First-principles data

a single Pd adatom on Au(100) was studied in r²SCAN+rVV10, where its energy change on exchange with a surface atom equals -0.276 eV.
Sr incorporated on the Hf sublattice next to a Cu interstitial defect in monoclinic HfO₂ (P2₁/c) (charge +2, spin 1/2, about C1 symmetry, nucleus: Hf with 7 O at 2.01 to 2.33 Å, 2.08 Å from the atom with the most spin) was studied in DD-PBE0 on HSE06 geometries, where its spin density integrated over the atom's Voronoi cell equals -0.013 electrons.
Within DFT-r2SCAN, an O atom (bonded to 2 Ga and 1 Zn; 3.64 Å from the defect) at interstitial H (charge -1; as a hydroxyl; nearest metals Zn at 2.5 Å, Zn at 2.5 Å, Zn at 2.6 Å, Zn at 2.6 Å and Zn at 2.9 Å) in amorphous Ga-Zn mixed oxide with a molar Ga-to-Zn ratio of 1:5 (remark: such values missed their lab check; a learned potential made the glass; it may ionize in a larger cell; metals trap two of the electrons, and in HSE06 such forms are almost never as stable as charge +1; includes a lasting rearrangement of the glass) is found to have an oxygen-17 quadrupolar coupling C_Q of 5.32 MHz and an EFG asymmetry parameter η of 0.52.
the reaction Ru(acac)2(CO)2* → Ru(CH3C(O)CHC(CH2)O)(acac)(CO)2* + H* on Ru(10-15) precovered with 4.1 CH3 per nm² (1.69 nm² cell, acac: acetylacetonate) was studied in rev-vdW-DF2 (remark: this method missed its lab check on clean surfaces' barriers; any barrier to entering the layer is left out), where its transition-state energy referenced to the vapour-phase reactant equals -1.85 eV.
the decomposition of SiBr₃I* into SiBr₃* and I* over Si/Ti-terminated TiSi₂(131) in the C54 phase (lattice constants ordered a < b < c) was studied in optB88-vdW//rev-vdW-DF2 (remark: not checked against measurements; an adsorbate has partly split), where its ΔE_r (each adsorbed species calculated separately) equals -1.38 eV.
the gas-phase reaction CF2C(OH)CHC(CF3)OH → CF2CCHC(CF3)O + H2O was studied in transition-state theory on ωB97M-V//PBE0-D3(BJ) with Lindemann falloff (remark: this method missed its lab check on main-group rates), where its log10 of the pressure-dependent rate constant in s⁻¹ at 300 °C and 100 Pa of N₂ equals -3.5.
Within ωB97X-D3(BJ), the saddle point for the gas-phase TiCl₄ + CH₃CH₂OH → Ti(CH₃CH₂O)Cl₃ + HCl protonolysis reaction (singlet pathway) is found to have a magnitude of the imaginary wavenumber of 856 1/cm and a Hirshfeld charge of the first reactant fragment of -0.11 e.
Diffusion of interstitial Ta in hexagonal La₂O₃ (P3̄m1) (path: the lowest for long-range travel within one plane, charge +2) was studied in DFT-PBEsol (remark: a rival form or path lies close; the supercell may bias an open shell's anisotropy; not checked against measurements), where its strain derivative of the migration barrier for biaxial strain in the (001) plane (tensile positive) equals -63 meV/%, its lower limit over orientations of the slope of hopping barrier versus tensile strain, uniaxial loading along [100] equals -38 meV/% and its maximum strain derivative of the migration barrier over orientations, uniaxial stress along [100] (tensile strain positive) equals 17 meV/%.
A H interstitial defect in Al-Sc compound Al₃Sc (Pm3̄m) was studied in RPBE (remark: not checked against measurements), where its relative formation energy of H (most stable site = 0) under extreme Al-rich conditions, at which a native defect forms at no energy cost equals 0.12 eV.
Within LAK on r²SCAN geometries, an O atom (bonded to 3 In and 1 Zn; 3.43 Å from the defect) at an O vacancy holding one H (charge +1; as H on metal; the missing O was bonded to 3 In; nearest metals In at 2.1 Å, In at 2.2 Å, In at 2.2 Å, In at 3.0 Å and In at 3.5 Å) in amorphous multicomponent oxide with In, Ga and Zn cations in a mole ratio of 4:1:1 (remark: such values missed their lab check; a learned potential made the glass) is found to have an oxygen-17 quadrupolar coupling C_Q of -2.79 MHz.
Within RPBE//rev-vdW-DF2, SiH2Cl2 adsorbed on Si-terminated tetragonal WSi2(112) precovered with 14.5 F per nm² (1.24 nm² cell) (remark: the same calculation in rev-vdW-DF2 missed its lab check on clean surfaces; the surface itself rearranges; the layer rearranges into a lower form than its reference; the layer has a lower arrangement that the search missed; may include a further rebuilding of the surface) is found to have an energy of adsorption (negative = exothermic) of 0.25 eV and an adsorption energy relative to that on the clean surface (positive = destabilized) of 0.07 eV.
The reaction HBr(g) → HBr(surface, split or whole) on initially pristine α-MoO₃(010) with HBr adsorbed at 1.5 nm⁻² (1.29 nm² surface cell) was studied in r²SCAN+rVV10 (remark: not checked against measurements; the slab may be too thin), where its mean ΔE_rxn from zero up to this coverage equals -0.22 eV.